When Sr2TaNO3 in Cmcm is calculated with DFT (PBEsol) (remark: doubtful), the static dielectric constant is 98.
When tetragonal MgLi2SiSe4 in I-42m is calculated with DFT (PBEsol), the static dielectric constant is 8.
When RbNaCuP in P21/m is calculated with DFT (PBEsol) (remark: doubtful), the static dielectric constant is 13.
We ran DFT (PBEsol) on tetragonal Al2PBi in I-42d (remark: doubtful) and found that its static dielectric constant is 15.